First-principles data

Compound  Symmetry  System  Functional  Remark  Result
intermetallic Be<sub>4</sub>TiV  F-43m  +2.4% biaxial strain in the (110) plane, other dimensions held  CHGNet 0.3.0 (machine-learned potential)  -  E<sub>strain</sub> 12.09 meV atom⁻¹; half-trace of the in-plane stress tensor (compression negative) 7.418 GPa
Ca<sub>4</sub>Bi<sub>2</sub>O (calcium bismuth oxide)  I4/mmm  +3% uniaxial strain along [001]  PBEsol  -  E<sub>strain</sub> 4.772 meV atom⁻¹; uniaxial stress (tension positive) 2.012 GPa
TaNb<sub>2</sub>P<sub>3</sub> (tantalum niobium phosphide)  Cm  -4.5% uniaxial strain along [010]  PBEsol  -  E<sub>strain</sub> 27.76 meV atom⁻¹; uniaxial stress (tension positive) -12.23 GPa
SnWO5  Cm  +1.5% biaxial strain in the (001) plane, other dimensions held  r2SCAN  -  E<sub>strain</sub> 5.451 meV atom⁻¹; half-trace of the in-plane stress tensor (compression negative) 4.447 GPa
Ba2ZrPbO6  P4/mmm  +1% biaxial strain in the (110) plane, other dimensions held  vdW-DF-C09  -  E<sub>strain</sub> 3.204 meV atom⁻¹; half-trace of the in-plane stress tensor (compression negative) 3.222 GPa
PbCdTe<sub>2</sub> (lead cadmium telluride)  R-3m  +1% biaxial strain in the (11-20) plane  PET-OMAD-S (machine-learned potential)  -  E<sub>strain</sub> 1.306 meV atom⁻¹; half-trace of the in-plane stress tensor (compression negative) 0.671 GPa
GaAl<sub>4</sub>PAs<sub>4</sub>  R3m  -2% biaxial strain in the (0001) plane  PBE  -  E<sub>strain</sub> 9.404 meV atom⁻¹; half-trace of the in-plane stress tensor (compression negative) -3.375 GPa
SiO<sub>2</sub>  C2  -1% biaxial strain in the (001) plane  PBE  -  E<sub>strain</sub> 1.450 meV atom⁻¹; half-trace of the in-plane stress tensor (compression negative) -1.146 GPa
NaMgSb (sodium magnesium antimonide)  P4/nmm  -3.6% biaxial strain in the (001) plane  SevenNet-l3i5 (machine-learned potential)  -  E<sub>strain</sub> 11.98 meV atom⁻¹; half-trace of the in-plane stress tensor (compression negative) -2.026 GPa
Fe5Co3  Im-3m  +3% biaxial strain in the (111) plane, other dimensions held  EAM (force field)  -  E<sub>strain</sub> 26.74 meV atom⁻¹; half-trace of the in-plane stress tensor (compression negative) 11.60 GPa
SnGeO<sub>4</sub>  Pmn2<sub>1</sub>  +1.12% shear strain between [001] and [100]  PET-OMAD-S (machine-learned potential)  -  E<sub>strain</sub> 0.413 meV atom⁻¹; shear stress component 1.091 GPa
LiAlSn<sub>2</sub>O<sub>6</sub> (lithium aluminum tin oxide)  R3  +2.4% biaxial strain in the (0001) plane, other dimensions held  rigid-ion Morse (force field)  -  E<sub>strain</sub> 15.48 meV atom⁻¹; half-trace of the in-plane stress tensor (compression negative) 9.311 GPa
Cs<sub>2</sub>SnGeI<sub>6</sub>  P4/m  -3% uniaxial strain along [100]  PET-OMAD-S (machine-learned potential)  -  E<sub>strain</sub> 1.983 meV atom⁻¹; uniaxial stress (tension positive) -0.482 GPa
GeSi<sub>3</sub>  P3m1  +3% biaxial strain in the (0001) plane  LDA  -  E<sub>strain</sub> 23.88 meV atom⁻¹; half-trace of the in-plane stress tensor (compression negative) 5.953 GPa
ScNbSe4  P-6m2  +1.2% biaxial strain in the (0001) plane  PBE+D3(BJ)  doubtful  E<sub>strain</sub> 2.566 meV atom⁻¹
sanmartinite (ZnWO<sub>4</sub>)  -  -0.75% uniaxial strain along [100]  LDA  -  E<sub>strain</sub> 0.277 meV atom⁻¹; uniaxial stress (tension positive) -1.152 GPa
wurtzite ZnO  P6<sub>3</sub>mc  +1.5% uniaxial strain along [0001]  PET-OMAD-S (machine-learned potential)  -  E<sub>strain</sub> 1.155 meV atom⁻¹; uniaxial stress (tension positive) 2.119 GPa
intermetallic LiTl<sub>3</sub>Ga<sub>3</sub>Bi  P4mm  +1.2% shear strain between [110] and [001]  PBEsol  -  E<sub>strain</sub> 0.070 meV atom⁻¹; shear stress component 0.173 GPa
K<sub>2</sub>TaNbO<sub>6</sub> (potassium tantalum niobium oxide)  P4/mmm  +3% uniaxial strain along [100]  LDA  -  E<sub>strain</sub> 13.97 meV atom⁻¹; uniaxial stress (tension positive) 11.57 GPa
GeSi<sub>6</sub>C<sub>7</sub>  I-4m2  -3% biaxial strain in the (100) plane, other dimensions held  PBE  -  E<sub>strain</sub> 35.78 meV atom⁻¹; half-trace of the in-plane stress tensor (compression negative) -18.62 GPa
GaAl<sub>5</sub>As<sub>6</sub> (gallium aluminum arsenide)  Cm  -1% uniaxial strain along [100]  PET-OMAD-S (machine-learned potential)  -  E<sub>strain</sub> 0.682 meV atom⁻¹; uniaxial stress (tension positive) -0.942 GPa
NaZnAs (sodium zinc arsenide)  P4/nmm  +2.25% biaxial strain in the (001) plane, other dimensions held  SevenNet-l3i5 (machine-learned potential)  -  E<sub>strain</sub> 5.428 meV atom⁻¹; half-trace of the in-plane stress tensor (compression negative) 1.768 GPa
4H-SiC  P63mc  +2.4% biaxial strain in the (0001) plane, other dimensions held  r2SCAN  -  E<sub>strain</sub> 22.08 meV atom⁻¹; half-trace of the in-plane stress tensor (compression negative) 13.54 GPa
InGaSe<sub>2</sub> (indium gallium selenide)  P-6m2  +0.8% biaxial strain in the (0001) plane  PET-OMAD-S+D3(BJ) (machine-learned potential)  -  E<sub>strain</sub> 0.949 meV atom⁻¹; half-trace of the in-plane stress tensor (compression negative) 0.742 GPa